Computed values

- FeMoN2 (P63/mmc, hexagonal), (0001) facet, terminated by a half-occupied layer of Fe over N: r2SCAN m_loc of the uppermost Fe sites 3.10 μB
- CuCo(PO4)2 (P21/m, monoclinic), (001) facet, terminated by O over P: r2SCAN (remark: The electron affinity lies outside the usual range, so it may be wrong) m_loc of the uppermost Co sites 2.76 μB
- orthorhombic Gd2TiO5, (001) facet, terminated by O over Gd: r2SCAN m_loc of the uppermost Gd sites 6.81 μB
- Mo3Cr2MnB4 (Amm2, orthorhombic), (010) facet, terminated by a half-occupied layer of Cr over Mo: r2SCAN m_loc of the uppermost Cr sites 3.01 μB, m_loc of the uppermost Mn sites 2.60 μB
- SrFe2OS2 (Pmmn, orthorhombic), (021) facet, terminated by S over FeO, S and Fe: r2SCAN m_loc of the uppermost Fe sites 2.85 μB
- CaCrOTe2 (C2/m, monoclinic), (20-1) facet, terminated by a half-occupied layer of Cr over Te: r2SCAN m_loc of the uppermost Cr sites 1.69 μB
- B2 CoSi, (100) facet, terminated by a half-occupied layer of Si over Co: r2SCAN m_loc of the uppermost Co sites 0.72 μB
- La3CrWO6S3 (P63/m, hexagonal), (10-10) facet, terminated by a half-occupied layer of Cr over S: r2SCAN m_loc of the uppermost Cr sites 2.52 μB
- ZnNi2O3(O2) (C2/m, monoclinic), (20-1) facet, terminated by O over Ni: r2SCAN m_loc of the uppermost Ni sites 1.15 μB
- CoPd (Cmcm, orthorhombic), (010) facet, terminated by Pd over Co: r2SCAN m_loc of the uppermost Pd sites 0.34 μB, m_loc of the uppermost Co sites 2.16 μB
- Fe5CoAl6 (P2/m, monoclinic), (011) facet, terminated by a half-occupied layer of Co over Al: r2SCAN m_loc of the uppermost Fe sites 2.75 μB
- CeY3S6 (P21/m, monoclinic), (100) facet, terminated by Ce over S: r2SCAN m_loc of the uppermost Ce sites 0.97 μB
- LaCoIn5 (P4/mmm), (100) surface, ending in half a plane of In over LaCoIn2: r2SCAN m_loc of the uppermost Co sites 1.34 μB
- NiAs-type CrTe (P63/mmc, hexagonal), (10-10) facet, terminated by Te over 2 Cr: r2SCAN m_loc of the uppermost Cr sites 3.86 μB
- Cr3N2 (R-3c), (01-12) surface, ending in Cr over N: r2SCAN m_loc of the uppermost Cr sites 2.56 μB
- Sc4S (R-3m, rhombohedral), (01-15) facet, terminated by Sc over Sc2S: r2SCAN m_loc of the uppermost Sc sites 0.40 μB
- Cr2ZrTaO8 (Cmmm), (100) surface, ending in 2 O over Cr2ZrTaO4: r2SCAN m_loc of the uppermost Cr sites 1.86 μB
- Ru2O5 (C2/c, monoclinic), (100) facet, terminated by O over Ru: r2SCAN m_loc of the uppermost Ru sites 0.81 μB
- GdNiIn2 (Cmcm), (001) surface, ending in In over GdNi: r2SCAN m_loc of the uppermost Gd sites 7.18 μB
- YbVO4 (I41/amd), (101) surface, ending in Yb over 2 O: r2SCAN m_loc of the uppermost Yb sites 0.91 μB
- EuCuAs (P63/mmc, hexagonal), (10-11) facet, terminated by a half-occupied layer of Eu over Cu: r2SCAN m_loc of the uppermost Eu sites 6.91 μB
- BaNi(SO4)2 (C2/m), (110) surface, ending in O over S, O and 2 O: r2SCAN+U m_loc of the uppermost Ni sites 1.69 μB
- cubic Laves phase ScCo2, (110) facet, terminated by a half-occupied layer of Co over ScCo: r2SCAN m_loc of the uppermost Co sites 1.93 μB, m_loc of the uppermost Sc sites 0.39 μB
- Ba2Cu2CoO2S2 (I4/mmm, tetragonal), (001) facet, terminated by a half-occupied layer of Cu over S: r2SCAN m_loc of the uppermost Co sites 2.37 μB